At the PBEsol on HSE06 geometries level, N on O's site next to a vacancy of Al in theta-Al2O3 in C2/m (charge -1, spin 1/2, on the Al site with 4 O at a mean 1.77 Å and the O site with 3 Al at a mean 1.79 Å, about C1 symmetry, nucleus: O with 3 Al at 1.76 to 1.89 Å, 3.12 Å from the atom with the most spin) (remark: this charge is never the stable one) shows an isotropic ¹⁷O HFCC of -4.27 MHz, a ¹⁷O anisotropic hfi parameter (A∥ − a)/2 of -2.99 MHz, an e²qQ/h for ¹⁷O of 2.50 MHz and a local spin population from Voronoi analysis of 0.019 electrons.
At the rev-vdW-DF2 level, *Al(C2H5)3 decomposition to *Al(C2H5)2 + *C2H5 over the Al-terminated (110) facet of Al3Ta already covered by 7.2 Cl adatoms per nm² (in-plane cell area 1.4 nm²) (remark: this method missed its lab check on clean surfaces' barriers; the barrier may be far too high, as the path may not begin at the reactant's lowest pose; the surface itself rearranges; counts from the reactant's rearranged layer; the top may be too high, as its layer is in a higher form than the reactant's; may include a further rebuilding of the surface; it binds differently on the clean surface; the clean surface's value is doubtful) shows a ΔE_TS relative to the clean surface (gas-phase reference for both) of 1.15 eV.
According to r²SCAN, an O atom (bonded to 3 In and 1 Ga; 3.95 Å from the defect) at an O vacancy holding one H (charge +1; as H on metal; the missing O was bonded to 1 In and 2 Ga; nearest metals Ga at 1.9 Å, In at 2.2 Å, Ga at 2.4 Å, Ga at 2.9 Å and Ga at 3.5 Å) in a-In-Ga-O (cation ratio In:Ga = 1:1) (remark: not checked against measurements; a learned potential made the glass; without the cell's charged background, about 0.2 eV higher per unit of positive charge; with the core hole its sign may differ) has an initial-state oxygen 1s core-electron binding energy minus its mean value in the film without defects of 0.45 eV and a ΔE_B(O 1s, initial state) with respect to the same site in the defect-free cell of 0.40 eV.
At the LC-ωPBE-D3(BJ)/SMD//B3LYP-D4 level, the aqueous cleavage of the Si-F bond of Si(SiH3)3-F (a cluster model of silicon after a halogen's etch) by acid hydrolysis with H3O⁺ (4 further explicit waters, etchant at 1 mol/L, an alternative to the lowest path found, direct path with no adduct) (remark: this method missed its lab check; probably too high, as the hydronium must stay beside the bond) shows a Gibbs free energy of activation ΔG‡ at 25 °C for the greatest climb from the reactants or any previously reached minimum of 68.9 kJ/mol.